Calculated properties

[r2SCAN on HSE06 geometries] wurtzite AlN (P63mc, #186), Sc dopant on an Al site paired with a Ca dopant on an Al site, charge +1, spin 1, about Cs symmetry, nucleus: Al with 4 N at 1.85 to 1.91 Å, 1.91 Å from the atom with the most spin, mean of 2 alike: ²⁷Al quadrupolar coupling constant = 5.79 MHz, Voronoi spin population of the atom = -0.006 electrons
[HSE06 on r2SCAN geometries] In-Ga-Zn oxide (amorphous, 3:2:1 metal atomic ratio), In atom (bonded to 6 O; 3.19 Å from the defect) at an O vacancy holding one H (charge +1; as H on metal; the missing O was bonded to 1 Ga and 3 Zn; nearest metals Ga at 1.8 Å, Zn at 2.1 Å, Zn at 2.4 Å, Zn at 2.5 Å and In at 3.2 Å) (remark: such values missed their lab check, which had only other elements; a learned potential made the glass): QCC C_Q for In-115 = 271 MHz